Computed values

When the recoil ejection of GeBr from the surface of initially clean Ge(100)-p(2×2) (asymmetric dimers) with 6.3 Br/nm² added (recoil group: whole GeBr, direction: outward normal, Ge-Ge bonds to surface: 3, depth of group's Ge below highest atom: 2.18 Å, cell: 1.28 nm², temperature: 0 K) is calculated with r2SCAN (remark: this method missed its lab check on differences between elements' cohesive energies), the frozen-fragment dissociation energy for loss of neutral GeBr is 4.79 eV.
We ran LAK on r2SCAN geometries on the O atom (of those within 4 Å) whose 1s level changes most at an O vacancy holding one H (charge -1; with two electrons trapped on metals) in amorphous In-Zn mixed oxide with a molar In-to-Zn ratio of 1:3 (remark: such values missed their lab check; a learned potential made the glass; most sites may ionize in a larger cell; some sites aren't minima in HSE06; some sites include a lasting rearrangement of the glass; most sites are probably less stable than at charge +1) and found that its mean abs(C_Q) of ¹⁷O bonded to 1 In and 3 Zn (3 sites) is 2.42 MHz, its site-averaged ¹⁷O quadrupolar coupling magnitude abs(C_Q) over 3 sites bonded to 3 Zn is 3.73 MHz and its site-averaged ¹⁷O quadrupolar coupling magnitude abs(C_Q) over 5 sites bonded to 4 Zn is 2.34 MHz.
When the elementary step CHCHO* + * → CHCO* + H* on Rh(100) is calculated with harmonic transition-state theory on rev-vdW-DF2 (remark: this method missed its lab check on barriers), the decadic logarithm of the forward rate coefficient in s⁻¹ at 200 °C is 7.9, the decadic logarithm of the forward rate coefficient in s⁻¹ at 300 °C is 8.8, the decadic logarithm of the forward rate coefficient in s⁻¹ at 400 °C is 9.5 and the log10 kb (s⁻¹ per site, unit coverages) at 300 °C is 5.2.
When a Ga atom (bonded to 5 O; 3.92 Å from the defect) at an O vacancy holding one H (charge +1; as H on metal; the missing O was bonded to 2 Ga and 1 Zn; nearest metals Ga at 1.6 Å, Zn at 1.9 Å, Ga at 2.1 Å, Zn at 3.4 Å and Zn at 3.7 Å) in amorphous Ga-Zn mixed oxide with a molar Ga-to-Zn ratio of 2:1 is calculated with r2SCAN (remark: not checked against measurements; a learned potential made the glass; without the cell's charged background, about 0.2 eV higher per unit of positive charge; with the core hole its sign may differ), the initial-state gallium 1s core-electron binding energy minus its mean value in the film without defects is -0.49 eV and the initial-state ΔBE(Ga 1s) vs. the same atom without the defect is -0.32 eV.
We ran r2SCAN on an In atom (with a share of the trapped electrons; neighbours O at 2.12, 2.16, 2.31 and 2.39 Å; nearest metal Zn at 3.13 Å; 1.86 Å from the defect) at an O vacancy (charge 0; the missing O was bonded to 4 In; nearest metals In at 1.9 Å, In at 2.3 Å, In at 2.6 Å, In at 2.6 Å and In at 2.8 Å) in a-InGaZnO (In:Ga:Zn = 3:1:1) (remark: such values missed their lab check, which had only other elements; a learned potential made the glass; it may ionize in a larger cell) and found that its ¹¹⁵In C_Q is -162 MHz and its asymmetry parameter of the nuclear quadrupole interaction is 0.56.
We ran r2SCAN on r2SCAN+rVV10 geometries on hexagonal 2H-WS₂ (P63/mmc) with S sites 2.08% occupied by I (7.7×10²⁰ dopants/cm³) (neutral dopants periodically arranged in the layered bulk, cell fixed to the undoped r2SCAN+rVV10 one, spin-orbit interaction omitted) (remark: not checked against measurements; its carriers are neither clearly free nor bound) and found that its height of the conduction valley at 0.25 of the K-to-H distance above the conduction band minimum in the pristine host is 0.168 eV and its change upon doping in the energy offset from the CBM of the conduction valley at fractional position 0.25 on the path from K to H is 0.119 eV.
We ran r2SCAN ΔSCF on HSE06 geometries on an O atom (bonded to 2 Si at 1.61 to 1.62 Å with an angle of 146°; 5.2 Å from the defect's centre; 6.0 Å into the amorphous SiO2 from the other interface) at an O vacancy (charge 0; 4.6 Å into the amorphous SiO2 from the interface) in a stack of SiO₂ on (1-100) 4H-SiC (remark: atoms' shifts narrowly missed their lab check; one small model of the interface) and found that its O 1s chemical shift relative to the same atom in the absence of the defect is -0.01 eV.
When Ni at the coincidence interface of Rh(111) with Ta-terminated WC-type TaN(0001) (substituting for Rh 1.3 Å from the interface plane, one solute atom per 1.00 nm², matched at 16:13 surface cells, rotated by 13.9°, TaN strained by 1.5% and 1.5%) is calculated with r2SCAN (remark: not checked against measurements; an idealized interface, with no sites tried inside the TaN), the E_seg relative to a substitutional site in bulk Rh (negative if bound) is -0.19 eV.
When a defect pair of a Mg substitutional on Ga and a Ga vacancy in wurtzite gallium nitride (P6₃mc) (total magnetic moment 1 μB for q = +1 and 0 μB for q = 0) is calculated with HISS, the configuration-coordinate difference ΔQ between the q = +1 and q = 0 equilibrium geometries is 1.89 amu^½ Å and the peak atomic displacement for the +1/0 charge-state pair is 0.12 Å.
We ran RPBE on an oxygen adatom on iridium (110) (remark: not checked against measurements) and found that its adsorption energy referenced to the isolated gas-phase atom (negative if bound) is -5.065 eV.
When Au at an interstitial site in rhombohedral lanthanum aluminate is calculated with G0W0 from r2SCAN + r2SCAN relaxation energies (remark: a lower state may be missing; the guest may have taken a host atom's site; not converged with the cell's size; spin-orbit coupling matters here, and is left out; less sure for a partly filled d or f shell; r2SCAN misplaces the host's 4f levels; the host's gap may be too narrow; not checked against measurements), the (+/−) defect level above the top of the valence band is 4.05 eV.
We ran HSE06 on r2SCAN geometries on a Ga atom (bonded to 4 O; 3.20 Å from the defect) at an O vacancy with one H 2.8 Å away (charge -1; as H on metal; the missing O was bonded to 2 Ga and 1 Zn; the metals nearest to the vacant site are Ga at 1.5 Å, Zn at 1.9 Å, Ga at 2.1 Å, Zn at 3.3 Å and Ga at 3.4 Å) in amorphous Ga-Zn mixed oxide with a molar Ga-to-Zn ratio of 1:1 (remark: such values missed their lab check; a learned potential made the glass; metals trap two of the electrons) and found that its ⁷¹Ga QCC (C_Q) is -19.2 MHz.